Computed values

Task: estimate the r²SCAN result for Y10Ga3Si3 (P-62m).
Answer: electrons per atom (filled shells, Y 4d) 1.9, band centre from the Fermi level (filled shells, Y 4d) -1.58 eV, electrons per atom (filled shells, Ga 4s) 1.2, band centre from the Fermi level (filled shells, Ga 4s) -5.94 eV, electrons per atom (filled shells, Ga 4p) 2.6 and band centre from the Fermi level (filled shells, Ga 4p) -1.25 eV

Task: estimate the r²SCAN result for Mg₈Ag₆Al (#148).
Answer: electrons per atom (filled shells, Ag 4d) 9.9, band centre from the Fermi level (filled shells, Ag 4d) -5.45 eV, electrons per atom (filled shells, Al 3p) 3.1 and band centre from the Fermi level (filled shells, Al 3p) -2.80 eV